Calculated properties

| Formula | Symmetry | Case | Functional | Remark | Formation enthalpy [eV] |
|---|---|---|---|---|---|
| yttrium niobium oxide YNbO4 | P2_1, no. 4 | neutral Li interstitial (Li_{i}), 24-atom supercell, elemental reference states | PBEsol | - | -0.2 |
| WTaS2Se2 | P-6m2 | neutral Li interstitial, 24-atom cell, from the pure elements | PET-OMat-S (machine-learned potential) | doubtful: it includes the strain energy of another functional's geometry | -1.1 |
| Ga3InP3As | P1, no. 1 | neutral Ga vacancy (V_{Ga}) (site 3 of 3), 32-atom supercell, elemental reference states | PET-MAD-S 1.6 (machine-learned potential) | - | 4.3 |
| Sr2HfSnO6 | I4/m | neutral Hf-on-Sr antisite, 30-atom cell, from the pure elements | MACE-MPA-0+D3(BJ) (machine-learned potential) | - | 3.4 |